First-principles data

When Nb₂Ta [P4/mmm, tetragonal] is calculated with SevenNet-0 (machine-learned potential), the highest zone-centre vibration of the computed cell is 145.2 cm⁻¹.
We ran GAM on H₄SnNBr₃ [R3, rhombohedral] (remark: doubtful) and found that its mean electronic relative permittivity is 3.568 and its long-wavelength refractive index (mean over directions) is 1.889.
When GaIn₅As₂Sb₄ [P3m1, trigonal] is calculated with SG4, the formation energy is -0.02 eV per atom.
When YCuOTe [P4/nmm] is calculated with LDA (remark: without LO-TO splitting), the highest zone-center phonon is 503 cm⁻¹.